RS-DDH+SOC gives Mg2La2CuAgP4 in Cm a calculated VBM–CBM gap of 1.04 eV.

r2SCAN predicts that STe₂Zn₃ in Imm2 has a calculated VBM–CBM gap of 1.57 eV.

LDA gives S₄SbSc₄ in I4/m (on the lattice of Sc4AsS4) a calculated VBM–CBM gap of 0.00 eV.

HSEsol gives AuIn in P4/nmm a calculated VBM–CBM gap of 0.00 eV. Measurements on AuIn (phase not stated) find a band gap of 0 eV (a metal, no gap).

SOGGA predicts that AlC₄NbTi₆ in P-6m2 has a calculated VBM–CBM gap of 0.00 eV.

HSE06 gives AlIn3NP3 in Cm a calculated VBM–CBM gap of 0.49 eV.

r2SCAN+rVV10 gives Ti2WNi in P4/mmm a calculated VBM–CBM gap of 0.00 eV.

PBEsol predicts that Rh₂SnY in I4/mmm (+4.5% shear strain between [110] and [001]) has a calculated VBM–CBM gap of 0.00 eV.